## diamond cubic Si, Au on a lattice site (Au_Si), charge state +1, free-carrier scattering neglected, defect concentration 1 × 10²⁰ cm⁻³
r2SCAN + T-matrix and Boltzmann transport results
remark: this method missed its lab check on dopants that give free carriers; rough, as its electronic state depends on the k-points; rough, as an atom is too loosely held to be harmonic; sensitive to a small gap between the defect's levels
reduction of the lattice thermal conductivity at 300 K: 83 %
added thermal resistivity at 300 K: 31 m K/kW